{"compound": "MgZn3Te4", "space_group": "I-42m", "method": "a model fitted to full electron-phonon transport (PBEsol, on bands fitted to HSE06's, with spin-orbit coupling)", "peak thermoelectric power factor for electron doping [μW/(cm K²)]": 7}
{"compound": "Na3AlAs2", "space_group": "Ibam", "method": "a model fitted to full electron-phonon transport (PBEsol, on bands fitted to HSE06's)", "peak thermoelectric power factor for electron doping [μW/(cm K²)]": 4}